Relaxed structures from a DFT study of interstitial O near the interface of amorphous HfO2 on amorphous Al2O3

They can include metastable forms and reference structures, such as a clean host or a free molecule. Learned potentials proposed many of the starting structures, and made any amorphous part.

A periodic cell (Al104Hf80O317), relaxed in HSE06:
501
Lattice="11 11 0 -11 11 0 0 0 23.3476" pbc="T T T"
Al 3.302 7.166 0.017
Al 3.315 18.162 0.01
O 0.746 4.524 0.132
Hf 0.045 6.557 0.235
O 0.761 15.516 0.161
Hf 0.048 17.549 0.24
Hf 1.185 20.497 0.307
Hf 1.178 9.499 0.351
Hf -6.316 13.279 0.403
O -1.338 3.093 0.496
O 3.749 5.455 0.521
O -8.606 11.178 0.495
O 2.406 11.167 0.544
Hf 4.698 13.31 0.451
O -1.327 14.071 0.519
O 3.766 16.453 0.518
O -3.862 7.266 0.627
O 7.135 7.272 0.6
Hf -2.838 12.838 0.797
Hf 8.162 12.854 0.799
Hf -6.48 9.997 0.96
Hf 4.508 9.995 0.962
O -0.932 8.244 1.15
Hf -2.924 8.95 1.085
Hf 8.07 8.951 1.068
O -0.957 19.21 1.141
O 1.736 7.598 1.169
O 1.739 18.613 1.157
O -6.577 7.817 1.324
O 4.412 7.82 1.328
O -2.42 10.979 1.467
O 8.579 10.993 1.452
O 0.958 1.941 1.64
O -3.538 4.977 1.587
O -3.54 15.991 1.578
O 1 12.945 1.687
Hf 5.335 5.795 1.837
O -4.69 9.817 1.804
O 6.312 9.828 1.77
Hf -5.648 5.814 1.856
O -5.95 14.729 1.913
O -0.822 5.646 2.008
O -6.601 12.114 1.962
O 4.39 12.153 2.008
O 5.055 14.759 1.977
O -0.809 16.647 2.017
Hf 0.051 3.77 2.126
Hf 0.083 14.773 2.156
O 0.845 20.864 2.312
O 0.896 9.827 2.369
O -7.603 9.916 2.604
O 3.443 9.928 2.65
O -3.953 12.755 2.594
O 7.034 12.762 2.595
Hf -8.723 11.681 2.695
Hf 2.359 11.721 2.758
O 1.64 4.406 3.001
Hf 2.911 18.975 3.047
Hf 2.887 7.996 3.065
O 8.438 9.04 3.148
O 1.623 15.406 3.089
Hf -0.327 19.308 3.128
Hf -0.338 8.306 3.156
O -2.564 9.015 3.165
Hf -2.586 5.247 3.329
O 3.903 6.282 3.328
Hf 7.359 10.893 3.343
Hf -2.567 16.275 3.314
O 3.904 17.25 3.312
Hf -3.638 10.883 3.37
O -1.47 3.471 3.516
O -4.404 6.451 3.505
O -1.473 14.493 3.519
O -4.402 17.464 3.481
Hf -5.763 13.587 3.617
O 1.183 7.145 3.724
Hf 5.288 13.632 3.684
O 1.195 18.177 3.686
O -7.595 12.783 4.044
O 3.482 12.821 4.149
O -1.586 6.933 4.19
O -1.581 17.971 4.177
O -3.915 3.944 4.341
O -3.942 14.969 4.302
O -2.041 11.557 4.441
O 8.943 11.556 4.447
O -9.828 11.797 4.385
O 1.254 11.875 4.428
O -6.518 15.221 4.498
Hf 2.558 5.131 4.568
O 4.496 15.218 4.646
Hf 2.598 16.172 4.636
Hf -3.53 7.915 4.747
Hf 7.488 7.965 4.73
O 6.333 9.735 4.677
O -4.613 9.732 4.767
O -7.759 8.497 4.925
O 3.209 8.49 4.955
O -0.253 9.149 4.96
Hf -2.63 13.494 4.993
O -0.258 20.104 4.973
O -4.568 12.515 5.068
O 6.451 12.54 5.147
Hf 8.385 13.483 5.051
Hf -0.246 11.113 5.449
Hf -5.243 16.568 5.447
O 1.801 3.487 5.515
Hf 10.694 11.051 5.484
O 1.906 14.531 5.612
Hf -5.304 5.542 5.658
O -3.227 17.023 5.689
O -3.251 6.008 5.752
O 5.749 7.557 5.78
O -5.209 7.57 5.901
Hf 4.645 9.252 6
Hf -8.466 12.545 5.964
O 1.329 6.025 6.107
Hf -0.499 7.139 6.094
Hf -6.378 9.238 6.052
O -6.913 11.183 6.062
O 4.152 11.224 6.081
Hf 2.618 12.622 6.093
O -0.744 13.078 6.15
O 1.309 17.077 6.065
Hf -0.485 18.196 6.115
O -0.75 2.013 6.197
O -0.912 5.042 6.162
O -0.935 16.116 6.155
O -2.413 8.545 6.26
O 8.532 8.611 6.274
O 3.792 16.927 6.44
O 3.872 5.691 6.45
O -6.793 13.677 6.599
O -9.636 10.967 6.772
O 1.373 11.012 6.798
O -2.891 14.192 6.832
O -2.891 3.119 6.933
Hf 0.704 4.078 7.08
Hf -5.405 12.221 7.115
O 4.326 13.742 7.054
Hf 0.632 15.137 7.052
Hf 5.634 12.159 7.206
O 0.886 8.185 7.293
O -1.158 10.647 7.35
O 9.884 10.582 7.426
O -4.769 16.048 7.432
Hf -2.605 16.09 7.431
O 0.884 19.216 7.354
O -4.755 4.917 7.49
Hf -2.582 5.073 7.451
Hf -3.114 9.849 7.542
O 7.696 11.71 7.524
O -3.323 11.844 7.472
Hf 2.504 6.941 7.658
O -5.148 10.128 7.667
O 5.856 10.052 7.681
Hf 2.536 17.983 7.669
O 1.678 2.358 7.809
O 3.725 8.586 7.798
Hf 7.883 9.715 7.763
O 1.575 13.399 7.843
O -1.39 6.854 7.88
O -7.323 8.725 7.874
Hf -6.558 15.147 7.944
O -1.452 17.915 7.905
Hf -1.629 1.742 8.088
Hf -1.627 12.814 8.053
O 2.143 4.963 8.231
Hf 0.562 9.925 8.315
O -0.981 14.847 8.423
O 1.512 16.346 8.415
Hf 0.648 20.992 8.369
O -0.898 3.782 8.483
O -5.121 13.645 8.526
O 3.891 11.675 8.686
O -6.994 11.913 8.742
Hf 4.913 14.957 8.693
O 6.958 7.775 8.847
O 5.994 13.248 8.967
O 4.383 5.889 9.257
O -2.673 9.281 9.342
O -0.066 11.781 9.33
O 4.183 16.842 9.336
O -0.039 0.875 9.374
Hf 4.217 9.783 9.424
O -2.786 5.495 9.473
Hf -6.721 10.034 9.458
O -2.82 16.451 9.547
O 8.623 9.589 9.61
O 2.056 10.299 9.612
Hf 2.27 12.578 9.57
O 2.006 7.101 9.718
O -8.881 10.446 9.719
Hf -8.849 12.775 9.717
O -7.341 14.373 9.679
O 3.157 14.475 9.661
Hf -1.642 7.326 9.864
O 6.063 8.283 9.886
O -0.086 8.656 9.872
O -2.177 13.199 9.948
O 2.324 18.291 9.931
Hf -1.537 18.444 9.863
O 0.068 19.664 9.934
O 8.716 13.151 9.973
Hf -4.759 17.105 10.032
O -5.26 8.568 10.055
Hf 2.673 5.262 10.34
Hf 2.237 16.201 10.283
O -5.129 11.141 10.403
Hf -5.722 13.166 10.424
O 1.351 3.69 10.528
Hf -1.676 4.076 10.495
O 5.816 10.752 10.508
O 0.741 14.872 10.595
Hf -1.443 14.989 10.569
O -5.043 15.156 10.635
Hf -6.524 7.195 10.838
O 5.584 14.873 10.817
Hf 5.685 12.77 10.918
O -0.661 5.933 10.995
Hf -3.805 9.726 11.047
O -0.601 17.071 10.997
O 3.534 8.976 11.094
Hf 1.557 8.726 11.225
O -7.411 9.028 11.242
Hf 7.359 9.683 11.216
O -7.428 12.431 11.24
O 3.777 12.484 11.229
Hf -0.841 0.903 11.289
Hf -0.723 11.743 11.258
O -2.709 18.811 11.446
Hf 1.509 19.948 11.406
O -2.693 7.929 11.463
O 1.346 12.445 11.508
O 1.172 1.413 11.673
O -2.701 11.326 11.796
O -0.789 2.853 11.891
O 8.184 11.387 11.861
O -2.907 4.422 12.047
O -4.93 6.489 12.005
O 3.217 16.947 12.013
O -4.626 17.195 12.038
Al -4.632 4.733 12.106
O 3.11 5.714 12.139
O 0.085 10.09 12.092
O -0.799 13.587 12.076
O -0.095 21.12 12.11
Al 0.921 3.265 12.178
Al 0.88 14.147 12.208
O -2.669 15.292 12.164
Al -4.449 15.302 12.292
O -4.962 13.495 12.5
Al -0.287 6.229 12.724
O 1.081 7.402 12.735
Al 2.787 12.192 12.706
Al -0.26 17.247 12.742
Al -8.327 12.21 12.75
O 6.458 13.109 12.774
O 1.105 18.433 12.787
Al -3.576 7.356 12.923
O -4.231 9.129 12.954
Al -3.5 18.213 13.005
O 6.946 9.041 13.078
O 0.604 15.738 13.106
O 0.544 4.742 13.151
O -8.925 10.428 13.229
O 2.153 10.544 13.316
Al -2.71 12.291 13.342
O 2.203 2.901 13.386
Al 8.109 12.401 13.402
O 2.226 13.877 13.358
O -1.988 6.335 13.515
Al 2.812 6.585 13.621
O 4.31 11.617 13.617
O -6.821 11.664 13.648
O 9.865 11.867 13.616
O -1.897 17.314 13.582
Al 2.747 17.607 13.627
O -1.105 11.664 13.751
O -4.49 4.582 13.893
Al 0.404 10.638 13.901
Al -10.696 10.708 13.867
Al -2.693 4.597 13.964
O -7.469 8.205 13.988
O 3.522 8.206 14.04
Al -5.469 12.693 14.003
Al -2.527 15.528 14.062
O -4.305 15.553 14.05
Al 5.626 12.537 14.242
O -2.329 2.882 14.275
Al -7.437 10.037 14.263
Al 3.599 10.027 14.282
O -4.069 11.587 14.291
O -2.303 13.76 14.301
O 4.423 5.873 14.498
O 4.344 16.868 14.502
Al -4.21 9.811 14.588
O 7.044 11.48 14.582
Al 1.512 4.099 14.675
O -4.268 7.311 14.698
Al 6.856 9.7 14.715
Al 1.503 15.089 14.675
O 6.771 7.272 14.778
O 0.854 1.19 14.927
Al -0.753 2.163 14.934
Al -6.107 7.548 15
Al 4.902 7.538 15.031
O 0.882 12.201 14.974
Al -0.724 13.085 14.975
O 1.973 5.841 15.066
O 1.923 16.846 15.058
O -0.155 9.617 15.234
Al -5.606 15.618 15.189
Al 5.332 15.6 15.174
O -0.236 20.663 15.195
O -5.829 9.535 15.27
O 5.199 9.491 15.31
O -0.147 3.81 15.414
O -5.811 13.8 15.389
O -0.171 14.812 15.375
O -2.812 9.248 15.535
O 5.202 13.771 15.455
O 8.215 9.173 15.697
O -2.592 5.217 15.784
Al -2.821 7.339 15.841
O -7.936 10.819 15.788
O 3.167 10.882 15.798
O -2.522 16.193 15.861
Al -2.789 18.303 15.928
O 2.404 3.205 15.991
Al -8.8 12.362 16.039
O 2.419 14.229 15.987
Al 2.238 12.377 16.053
O -1.053 7.099 16.186
O -1.013 18.093 16.232
Al -1.671 10.404 16.34
O 9.602 12.225 16.29
Al -0.768 5.206 16.43
Al 9.313 10.427 16.381
O -1.354 12.198 16.356
Al 0.051 8.439 16.52
Al -0.733 16.198 16.479
Al 0.052 19.481 16.486
O 4.305 7.334 16.694
O -6.708 7.358 16.661
Al 2.281 6.267 16.8
Al 2.294 17.278 16.794
O -5.148 15.891 16.92
O 5.843 15.907 16.888
Al -6.669 10.326 17.004
Al 4.362 10.319 17.038
Al -5.496 13.391 17.146
O 1.619 18.939 17.136
O 1.627 7.931 17.158
Al 5.519 13.383 17.217
Al -3.371 4.69 17.32
O 0.71 5.546 17.35
O -3.653 7.201 17.448
O -5.677 11.718 17.402
O -3.75 13.856 17.354
O 7.25 13.871 17.376
Al -3.373 15.671 17.36
O 0.759 16.512 17.366
O 5.371 11.702 17.458
O -3.646 18.149 17.511
O -0.673 9.682 17.64
O -3.007 10.972 17.583
O 8.037 10.999 17.647
Al -2.505 12.645 17.572
Al 8.519 12.678 17.57
O -0.624 20.723 17.63
O -8.506 12.56 17.747
Al 2.537 3.397 17.775
Al -5.397 7.63 17.79
Al 5.61 7.611 17.822
O 2.535 12.582 17.758
Al 2.554 14.421 17.78
O -1.424 4.413 17.936
O 3.181 5.179 17.9
O 3.212 16.193 17.889
O -5.507 9.338 18.01
O 5.514 9.323 18.035
O -1.358 15.397 17.994
O -8.054 10.083 18.203
O 2.951 10.09 18.202
O -6.595 14.171 18.411
O 4.421 14.184 18.435
Al 4.886 4.981 18.465
Al 4.915 15.998 18.466
Al 2.118 8.671 18.688
Al -4.181 10.292 18.662
Al 6.827 10.304 18.685
Al 2.105 19.67 18.679
O 1.159 3.556 18.935
Al 0.157 5.062 19.017
O 1.203 14.549 18.963
Al 0.183 16.032 19.038
O -1.859 2.086 19.135
O -3.395 5.162 19.056
O -1.88 13.055 19.135
O -3.362 16.129 19.093
O -5.677 6.607 19.165
O 5.307 6.58 19.186
Al -3.004 7.016 19.246
Al -0.306 10.391 19.227
Al -8.319 11.521 19.246
Al -0.307 21.39 19.239
Al 2.69 11.526 19.253
Al -3.001 17.995 19.288
O -1.288 6.93 19.501
O -3.383 8.897 19.475
O 7.613 8.896 19.499
O -10.145 11.648 19.546
O 0.857 11.656 19.535
O -1.292 17.927 19.547
Al -2.19 3.876 19.577
Al -2.16 14.846 19.603
O 0.684 9.01 19.678
O 0.677 20.003 19.681
O 3.048 18.928 19.939
O 1.11 6.274 19.959
O 3.057 7.937 19.951
O 1.109 17.264 19.971
O -4.298 11.444 20.089
O 6.699 11.452 20.112
Al 0.994 2.32 20.182
Al 1.011 13.317 20.213
O -8.256 13.007 20.283
O 2.759 12.995 20.308
O -5.645 15.442 20.273
O 5.349 15.467 20.277
Al -0.001 7.577 20.45
O -1.544 10.79 20.39
O 9.447 10.809 20.385
Al -7.027 14.222 20.382
Al 3.976 14.229 20.393
O -0.741 4.263 20.535
O -7.226 10.657 20.532
O 3.786 10.657 20.537
Al -2.736 12.285 20.531
Al 8.263 12.307 20.522
Al 0.007 18.573 20.463
O -0.704 15.208 20.565
Al 2.685 6.328 20.776
O 7.83 14.071 20.848
Al 2.688 17.321 20.78
O -3.15 14.051 20.872
Al -5.267 6.122 20.975
Al 5.718 6.104 20.984
O -3.736 7.019 20.981
O -3.753 18.012 21.003
O 2.983 4.552 21.111
Al -7.025 8.901 21.129
Al 3.977 8.906 21.149
O 2.978 15.544 21.121
Al -3.753 8.755 21.186
Al 7.234 8.753 21.204
Al -5.719 11.314 21.239
Al 5.279 11.334 21.264
O -5.937 13.256 21.415
O 5.071 13.274 21.426
O -5.344 9.388 21.522
O 5.652 9.399 21.57
Al -4.612 14.501 21.636
Al 6.384 14.52 21.642
O -6.681 6.979 21.706
O 4.318 6.982 21.719
O 0.465 2.433 21.887
O 0.495 13.41 21.927
Al -1.458 10.634 22.134
Al 9.529 10.66 22.128
O 0.066 8.092 22.165
O 0.09 19.098 22.175
Al -0.633 3.89 22.335
O -2.52 12.017 22.305
O 8.473 12.046 22.299
O -4.594 5.13 22.4
O 1.937 6.359 22.423
O -2.619 9.322 22.428
O 8.388 9.334 22.422
Al -0.617 14.863 22.368
O -4.604 16.11 22.404
O 1.942 17.351 22.429
O -1.563 5.551 22.721
O -1.554 16.536 22.726
O -7.876 8.973 22.775
O 3.108 8.977 22.785
Al 2.5 4.575 22.884
O -10.931 10.963 22.869
O 0.068 10.95 22.901
Al 2.511 15.574 22.896
O -5.825 11.393 23.012
O 5.154 11.424 23.039
O 2.815 2.813 23.21
O 2.833 13.815 23.24
Al 1.33 1.569 23.253
Al -3.221 5.742 23.338
Al 1.36 12.566 23.299
O -4.382 13.727 23.285
O 6.62 13.755 23.297
Al -3.224 16.742 23.323

A periodic cell (Al104Hf80O317, charge -1, net moment 1 μB), relaxed in HSE06:
501
Lattice="11 11 0 -11 11 0 0 0 23.3476" pbc="T T T"
Al -3.217 5.742 -0.002
Al 3.306 7.169 0.023
Al 3.319 18.164 0.016
O 0.752 4.526 0.135
Hf 0.048 6.559 0.242
O 0.765 15.517 0.16
Hf 0.048 17.551 0.251
Hf 1.195 20.506 0.301
Hf 1.181 9.503 0.354
Hf -6.312 13.274 0.404
O -1.334 3.091 0.498
O 3.756 5.459 0.522
O -8.6 11.185 0.484
O 2.409 11.168 0.539
Hf 4.706 13.306 0.452
O -1.323 14.07 0.516
O 3.77 16.453 0.52
O -3.854 7.272 0.621
O 7.125 7.269 0.605
Hf -2.836 12.839 0.797
Hf 8.167 12.846 0.798
Hf -6.476 9.998 0.972
Hf 4.508 9.999 0.973
Hf -2.921 8.955 1.091
Hf 8.06 8.954 1.077
O -0.976 19.197 1.144
O 1.737 7.604 1.172
O -0.933 8.242 1.152
O 1.738 18.622 1.16
O -6.573 7.813 1.333
O 4.416 7.823 1.334
O 8.584 10.985 1.439
O -2.415 10.981 1.465
O 0.967 1.948 1.637
O -3.538 4.982 1.595
O -3.537 15.988 1.584
O 1.006 12.947 1.684
Hf 5.345 5.796 1.84
O -4.688 9.817 1.818
O 6.308 9.832 1.789
Hf -5.647 5.805 1.863
O -5.949 14.723 1.911
O -0.821 5.642 2.007
O -6.603 12.101 1.959
O 4.389 12.139 2.001
O 5.055 14.75 1.979
O -0.81 16.63 2.01
Hf 0.057 3.773 2.132
Hf 0.085 14.77 2.16
O 0.824 20.896 2.29
O 0.881 9.85 2.361
O -7.624 9.907 2.599
O -3.963 12.746 2.578
O 7.027 12.753 2.572
O 3.43 9.922 2.654
Hf -8.719 11.689 2.697
Hf 2.359 11.719 2.758
O 1.64 4.41 3.014
Hf 2.898 7.986 3.081
O 1.624 15.41 3.094
Hf 2.911 18.963 3.059
Hf -0.337 19.353 3.124
Hf -0.336 8.323 3.159
O -2.558 9.021 3.169
O 8.44 9.049 3.156
Hf -2.58 5.245 3.342
O 3.908 6.269 3.326
Hf -2.556 16.274 3.325
O 3.902 17.234 3.314
Hf -3.632 10.89 3.384
Hf 7.353 10.897 3.373
O -1.464 3.471 3.519
O -4.406 6.449 3.511
O -1.47 14.482 3.515
O -4.395 17.462 3.485
Hf -5.748 13.585 3.618
O 1.181 7.164 3.725
Hf 5.307 13.614 3.685
O 1.177 18.214 3.691
O -7.581 12.785 4.045
O 3.5 12.803 4.15
O -1.576 6.936 4.184
O -1.567 17.974 4.157
O -3.911 3.93 4.337
O -3.936 14.957 4.301
O -2.028 11.565 4.44
O 8.968 11.558 4.423
O -9.812 11.805 4.387
O 1.264 11.873 4.427
O -6.502 15.215 4.502
Hf 2.578 5.115 4.585
Hf 2.625 16.133 4.647
Hf 7.515 7.958 4.748
O 6.352 9.715 4.699
O 4.516 15.199 4.652
Hf -3.516 7.913 4.751
O -4.592 9.732 4.784
O -7.733 8.489 4.927
O 3.235 8.461 4.968
O -0.247 9.153 4.966
Hf -2.615 13.499 5.01
O -0.251 20.122 4.969
O -4.55 12.505 5.06
O 6.483 12.493 5.102
Hf 8.394 13.472 5.051
O 1.811 3.478 5.522
Hf -0.233 11.116 5.455
Hf 10.706 11.06 5.488
Hf -5.22 16.557 5.45
O 1.927 14.5 5.612
Hf -5.287 5.538 5.652
O -3.232 5.989 5.731
O -3.197 16.998 5.664
O 5.779 7.538 5.803
O -5.187 7.566 5.913
Hf 4.664 9.226 6.036
Hf -8.447 12.546 5.974
O 1.349 6.018 6.103
Hf -0.479 7.13 6.093
Hf -6.362 9.234 6.067
O -6.894 11.181 6.054
O 4.178 11.197 6.085
Hf 2.646 12.598 6.101
O -0.911 16.071 6.106
O 1.34 17.05 6.055
Hf -0.435 18.17 6.08
O -0.756 2.007 6.202
O -0.898 5.035 6.157
O -0.726 13.076 6.158
O -2.399 8.53 6.264
O -2.416 19.569 6.284
O 3.815 16.915 6.437
O 3.888 5.671 6.458
O -6.776 13.684 6.615
O -9.622 10.973 6.77
O 1.387 10.995 6.79
O -2.879 14.197 6.843
O -2.896 3.105 6.928
Hf 0.643 15.114 7.045
Hf 0.711 4.073 7.092
Hf -5.398 12.217 7.124
O 4.346 13.709 7.053
O 0.9 8.17 7.297
O -1.15 10.64 7.345
Hf 5.639 12.108 7.26
O 0.932 19.218 7.319
Hf -2.569 5.059 7.447
O 9.896 10.566 7.415
O -4.734 16.058 7.434
Hf -2.567 16.102 7.433
O -4.74 4.915 7.48
Hf -3.103 9.848 7.533
O 7.694 11.677 7.533
O -3.311 11.844 7.46
Hf 2.524 6.931 7.673
O 5.887 9.993 7.689
O -5.136 10.13 7.674
Hf 2.556 17.973 7.67
O 1.679 2.357 7.811
O 3.738 8.572 7.827
Hf 7.903 9.648 7.794
O 1.607 13.374 7.844
O -1.379 6.84 7.876
O -7.302 8.719 7.883
O -1.3 17.825 7.886
Hf -6.504 15.155 7.969
Hf -1.644 1.715 8.091
Hf -1.616 12.809 8.059
O 2.117 4.974 8.252
Hf 0.575 9.915 8.315
O -0.958 14.833 8.415
O 1.543 16.324 8.399
Hf 0.651 20.978 8.357
O -0.905 3.776 8.48
O -5.099 13.635 8.535
O 3.929 11.624 8.692
O -6.998 11.909 8.726
Hf 4.924 14.954 8.684
O 7.384 7.668 8.755
O 6.004 13.258 8.97
O 4.382 5.922 9.227
O -2.683 9.279 9.336
O -0.065 11.768 9.318
O 4.197 16.845 9.326
O -0.047 0.874 9.369
O -2.791 5.49 9.464
Hf 4.254 9.714 9.512
Hf -6.719 10.045 9.469
O 2.054 10.289 9.611
Hf 2.317 12.545 9.564
O -2.789 16.415 9.557
O 2.022 7.114 9.742
O 8.663 9.692 9.651
O -8.884 10.444 9.715
Hf -8.857 12.772 9.718
O -7.339 14.375 9.672
O 3.173 14.467 9.653
Hf -1.574 18.438 9.828
Hf -1.654 7.318 9.859
O -0.104 8.652 9.864
O 2.325 18.279 9.921
O 0.067 19.655 9.902
O -2.149 13.191 9.956
O 8.687 13.152 9.961
Hf -4.735 17.253 9.975
O -5.261 8.578 10.067
O 5.867 8.313 10.163
Hf 2.692 5.265 10.345
Hf 2.248 16.188 10.273
O -5.132 11.155 10.412
Hf -5.72 13.203 10.437
O 1.361 3.691 10.534
Hf -1.685 4.063 10.489
O 5.82 10.808 10.474
O 0.745 14.886 10.601
Hf -1.44 15.011 10.566
O -5.068 15.21 10.601
Hf -6.525 7.196 10.831
O 5.596 14.89 10.808
Hf 5.716 12.783 10.93
O -0.672 5.931 10.992
Hf -3.803 9.739 11.045
O -0.615 17.07 10.991
Hf 1.516 8.728 11.241
O -7.424 9.022 11.237
O 3.466 9.045 11.2
Hf 7.306 9.637 11.18
Hf -0.719 11.762 11.241
O -7.432 12.435 11.233
O 3.798 12.5 11.233
Hf 10.12 11.863 11.276
Hf 1.493 19.935 11.382
O -2.695 7.935 11.462
O 1.36 12.451 11.49
O -2.672 18.826 11.461
O 1.157 1.4 11.665
O -2.694 11.334 11.796
O -0.804 2.827 11.868
O 8.141 11.39 11.864
O -2.908 4.426 12.048
O -4.932 6.497 12.008
O 3.222 16.947 12.01
O -4.593 17.216 12.007
Al -4.633 4.741 12.108
O 0.076 10.104 12.098
O -0.789 13.585 12.091
O -0.099 21.104 12.106
Al 0.902 3.246 12.169
O 3.093 5.719 12.151
Al 0.886 14.15 12.205
O -2.667 15.283 12.16
Al -4.452 15.355 12.244
O -4.975 13.525 12.481
Al -0.3 6.218 12.722
Al -8.338 12.206 12.74
Al 2.793 12.198 12.698
Al -0.267 17.248 12.728
O 1.059 7.398 12.754
O 6.451 13.137 12.797
O 1.105 18.429 12.78
Al -3.579 7.364 12.922
O -4.231 9.138 12.954
Al -3.492 18.229 12.998
O 0.517 4.724 13.148
O 6.954 9.048 13.083
O 0.604 15.741 13.108
O -8.93 10.431 13.228
O 2.137 10.58 13.346
Al -2.706 12.306 13.337
O 2.188 2.895 13.38
Al 8.099 12.394 13.396
O 2.225 13.875 13.362
O -1.996 6.338 13.518
Al 2.796 6.599 13.627
O 4.315 11.614 13.611
O -6.827 11.673 13.644
O 9.858 11.856 13.611
O -1.898 17.313 13.585
Al 2.741 17.613 13.62
O -1.119 11.667 13.777
O -4.491 4.591 13.898
Al -10.7 10.703 13.858
Al 0.394 10.658 13.912
Al -2.695 4.595 13.962
O -7.469 8.208 13.988
Al -5.476 12.713 13.981
Al -2.541 15.535 14.047
O -4.315 15.576 14.022
O 3.499 8.218 14.063
Al 5.622 12.539 14.248
O -2.328 2.88 14.269
Al -7.443 10.043 14.257
Al 3.589 10.039 14.282
O -4.078 11.606 14.274
O -2.311 13.771 14.307
O 4.412 5.89 14.497
O 4.34 16.871 14.508
Al -4.213 9.831 14.582
O 7.038 11.486 14.593
Al 1.503 4.092 14.666
O -4.27 7.316 14.699
Al 6.856 9.704 14.712
Al 1.497 15.095 14.673
O 6.765 7.277 14.78
O 0.847 1.187 14.925
Al -0.758 2.157 14.927
Al -6.108 7.552 14.999
Al 4.894 7.551 15.033
O 0.868 12.216 14.996
Al -0.734 13.098 14.985
O 1.959 5.835 15.065
O 1.92 16.854 15.057
O -0.159 9.626 15.241
Al -5.606 15.635 15.169
Al 5.33 15.603 15.177
O -0.237 20.662 15.194
O -5.83 9.545 15.268
O 5.197 9.497 15.316
O -0.15 3.804 15.42
O -5.812 13.82 15.369
O -0.174 14.82 15.381
O -2.818 9.261 15.532
O 5.198 13.772 15.465
O 8.211 9.175 15.702
O -2.591 5.214 15.784
Al -2.824 7.349 15.837
O -7.944 10.815 15.785
O 3.177 10.902 15.802
O -2.53 16.197 15.861
Al -2.794 18.304 15.924
O 2.4 3.203 15.986
Al -8.806 12.359 16.034
O 2.419 14.242 15.989
Al 2.238 12.39 16.054
O -1.059 7.103 16.185
O -1.018 18.096 16.237
Al -1.67 10.414 16.335
O 9.6 12.224 16.288
Al -0.772 5.203 16.428
Al 9.312 10.427 16.379
O -1.364 12.209 16.366
Al 0.045 8.443 16.522
Al -0.738 16.203 16.479
Al 0.051 19.482 16.485
O 4.299 7.339 16.697
O -6.701 7.371 16.663
Al 2.269 6.267 16.796
Al 2.289 17.28 16.791
O -5.158 15.895 16.912
O 5.846 15.912 16.89
Al -6.664 10.331 16.993
Al 4.365 10.321 17.036
Al -5.505 13.408 17.126
O 1.619 18.942 17.136
O 1.621 7.934 17.158
Al 5.519 13.381 17.225
Al -3.369 4.686 17.319
O 0.699 5.552 17.353
O -3.648 7.21 17.449
O -5.697 11.738 17.37
O -3.759 13.865 17.353
O 7.25 13.869 17.381
Al -3.384 15.681 17.357
O 0.757 16.517 17.367
O 5.376 11.699 17.48
O -3.65 18.147 17.511
O -0.681 9.687 17.641
O -3.013 10.975 17.584
O 8.038 11.001 17.649
Al -2.52 12.649 17.574
Al 8.522 12.678 17.57
O -0.622 20.726 17.629
O -8.521 12.56 17.745
Al 2.528 3.396 17.77
Al -5.391 7.641 17.791
Al 5.607 7.61 17.821
O 2.539 12.592 17.759
Al 2.556 14.429 17.78
O -1.428 4.407 17.934
O 3.17 5.18 17.894
O 3.214 16.202 17.889
O 5.509 9.321 18.037
O -5.496 9.351 18.013
O -1.355 15.404 17.999
O -8.046 10.084 18.203
O 2.949 10.093 18.199
O -6.603 14.175 18.405
O 4.422 14.191 18.438
Al 4.875 4.984 18.457
Al 4.918 16.005 18.466
Al 2.117 8.673 18.687
Al -4.161 10.279 18.675
Al 6.819 10.312 18.68
Al 2.108 19.672 18.677
O 1.153 3.56 18.935
Al 0.151 5.069 19.021
O 1.206 14.555 18.965
Al 0.182 16.035 19.038
O -1.853 2.082 19.136
O -3.395 5.162 19.054
O -1.885 13.059 19.133
O -3.364 16.134 19.091
O -5.671 6.614 19.166
O 5.297 6.577 19.184
Al -2.998 7.01 19.245
Al -0.306 10.396 19.226
Al -8.318 11.522 19.242
Al -0.307 21.39 19.241
Al 2.692 11.531 19.251
Al -3.001 18.001 19.285
O -1.278 6.915 19.497
O -3.363 8.892 19.483
O 7.611 8.902 19.493
O 0.859 11.66 19.532
Al -2.19 3.873 19.576
O -10.145 11.647 19.551
Al -2.161 14.851 19.601
O -1.293 17.935 19.551
O 0.68 9.01 19.675
O 0.681 20.003 19.68
O 3.049 18.929 19.94
O 1.114 6.274 19.963
O 3.055 7.943 19.953
O 1.108 17.265 19.977
O -4.295 11.444 20.087
O 6.7 11.453 20.113
Al 0.994 2.321 20.18
Al 1.014 13.321 20.213
O -8.255 13.009 20.278
O 2.761 12.998 20.308
O -5.644 15.44 20.27
O 5.349 15.472 20.279
O -1.542 10.796 20.39
O 9.447 10.802 20.387
Al -7.026 14.224 20.38
Al 3.977 14.232 20.394
O -0.745 4.263 20.538
Al 0.002 7.576 20.451
O -7.226 10.658 20.534
O 3.785 10.66 20.536
Al -2.736 12.29 20.532
Al 8.265 12.303 20.52
Al 0.008 18.576 20.468
O -0.705 15.209 20.566
Al 2.689 6.332 20.78
O 7.825 14.067 20.839
Al 2.688 17.324 20.784
O -3.151 14.054 20.87
Al -5.263 6.123 20.978
Al 5.719 6.103 20.981
O -3.729 7.013 20.98
O -3.757 18.017 20.995
O 2.986 4.554 21.111
Al -7.02 8.901 21.13
O 2.979 15.547 21.122
Al -3.745 8.748 21.192
Al 7.234 8.757 21.199
Al 3.977 8.908 21.151
Al -5.716 11.312 21.238
Al 5.279 11.333 21.264
O -5.937 13.253 21.413
O 5.071 13.276 21.427
O -5.337 9.385 21.508
O 5.652 9.401 21.563
Al -4.612 14.502 21.634
Al 6.387 14.519 21.644
O -6.677 6.98 21.707
O 4.32 6.983 21.718
O 0.471 2.439 21.887
O 0.5 13.414 21.926
Al -1.457 10.638 22.134
Al 9.527 10.655 22.133
O 0.065 8.089 22.165
O 0.092 19.103 22.179
Al -0.63 3.892 22.34
O -2.52 12.02 22.303
O 8.476 12.046 22.294
O -4.588 5.13 22.403
O 1.941 6.362 22.427
O -2.616 9.325 22.431
O 8.382 9.332 22.425
Al -0.614 14.867 22.37
O -4.597 16.112 22.4
O 1.946 17.356 22.434
O -1.56 5.551 22.725
O -1.553 16.54 22.727
O -7.864 8.974 22.778
O 3.113 8.978 22.788
Al 2.507 4.579 22.887
O -10.927 10.965 22.86
O 0.072 10.951 22.895
Al 2.514 15.576 22.898
O -5.816 11.385 23.011
O 5.16 11.419 23.038
O -8.177 13.817 23.209
O 2.84 13.816 23.239
Al 1.336 1.574 23.251
Al 1.366 12.569 23.297
O -4.381 13.727 23.281
O 6.625 13.754 23.294
Al -3.221 16.742 23.331
